trigonal GST-147, uniaxially strained by +1% along [0001] by LDA → volume per atom 30.1 Å³/atom
trigonal AlGa₂PAs₂ [P3m1, #156] by r²SCAN+D3(BJ) (remark: doubtful: it includes the strain energy of another functional's geometry) → heat of formation -0.53 eV atom⁻¹
orthorhombic NbHf₃O₈ [Amm2, #38], uniaxially strained by -2% along [010] by PBEsol → volume per atom 10.6 Å³/atom
trigonal Ga₄TeSe₂S [P3m1, #156] by vdW-DF-cx → volume per atom 25.0 Å³/atom